Calculated properties

Formula  System  Theory  Remark  C_Q (e²qQ/h) of ¹⁷O [MHz]  Electric-field-gradient (EFG) asymmetry η
amorphous-phase InGaZnO4  O atom (bonded to 1 In and 2 Ga; 3.58 Å from the defect) at interstitial H (charge +1; as a hydroxyl; nearest metals Zn at 2.2 Å, Ga at 2.3 Å, In at 2.4 Å, In at 2.6 Å and Zn at 2.7 Å)  r2SCAN  such values missed their lab check; a learned potential made the glass  3.56  0.53